Calculated properties

formula  system  method  remark  result
wurtzite Al₀.₆₇Sc₀.₃₃N(0001) film sandwiched between Ti-terminated TiN(111) electrodes under short-circuit conditions  film thickness 6 cation layers, ordered zigzag chains of the minor cation, B1-TiN constrained to the film's in-plane lattice, abrupt junctions, one domain, polarization away from the junction considered  r2SCAN+rVV10  not checked against measurements; the electrode is strained by up to 5.6%  areal density of contacts from the film's N to the electrode's Ti 25.3 per nm²; shortest length of contacts from the film's N to the electrode's Ti 2.19 Å; mean length of contacts from the film's N to the electrode's Ti 2.30 Å; areal density of contacts from the film's Al to the electrode's Ti 14.5 per nm²; shortest length of contacts from the film's Al to the electrode's Ti 2.64 Å; mean length of contacts from the film's Al to the electrode's Ti 2.87 Å
a shorted capacitor of wurtzite Al0.67Sc0.33N (0001) between Ti-ended TiC(111) electrodes  8 cation planes thick, ordered alloy with zigzag chains of the rarer cation, rock-salt TiC strained to fit the film, abrupt single-domain model, at the interface that the polarization points away from  r2SCAN+rVV10  not checked against measurements; the electrode is strained by up to 7.1%  areal density of contacts from the film's N to the electrode's Ti 10.9 per nm²; shortest length of contacts from the film's N to the electrode's Ti 1.99 Å; mean length of contacts from the film's N to the electrode's Ti 2.04 Å; areal density of contacts from the film's Sc to the electrode's Ti 10.9 per nm²; shortest length of contacts from the film's Sc to the electrode's Ti 3.11 Å; mean length of contacts from the film's Sc to the electrode's Ti 3.11 Å